Calculated properties

β-Si3N4(0001) surface terminated with 6.0 NH2 and 6.0 NH per nm², band of the umbrella of CH3 bonded to O (3 modes per cell) at the reacting site after the step N-H* + Hf(OMe)4 → N-Hf(OMe)3* + MeOH, in-plane cell area of 1.5 nm² / rev-vdW-DF2 (remark: such values missed their lab check in r2SCAN+rVV10; the product may have lower forms) / intensity-weighted band center in the harmonic approximation 1417 1/cm
clean Si(111)-2×2 with adatoms, band of the rock of BH3 bonded to Si (2 modes per cell) at the reacting site after the step B2H6(g) → BH3* + BH3(g) (at an adatom and the nearest rest atom (bare Si and bare Si)), in-plane cell area of 1.5 nm² / rev-vdW-DF2 (remark: the product may have lower forms) / intensity-weighted band center in the harmonic approximation 581 1/cm
alpha-quartz silica, carbon-lithium pair (C_Si–Li_i), charge +1, C2 symmetry, local vibrational mode: the 2nd highest of 3, in a phonon gap / HSE06 at r2SCAN's lattice (remark: its lab check passed, but had no case like this) / harm. freq. 960 1/cm
(110)-oriented germanium with hydrogen surface termination outside the reaction site, band of the Ge-H stretch of GeH bonded to three Ge (one mode per cell) at the reacting site before the step SiH3CH3(g) → SiH2CH3* + H* (at two bonded surface atoms (bare Ge and bare Ge)), in-plane cell area of 1.4 nm² / rev-vdW-DF2 / harm. freq. 1924 1/cm